crystal	space group	system	functional	remark	result
Mg2TiGeO6	R3, rhombohedral	-	DFT-PBEsol	doubtful: it includes the strain energy of another functional's geometry	formation energy per atom -2.59 eV per atom
ZrSnSe3Te	-	sheet, on the lattice of ZrTiSe3Te	DFT-HSE06	doubtful: this k-mesh is coarse for a metal	WF 4.93 eV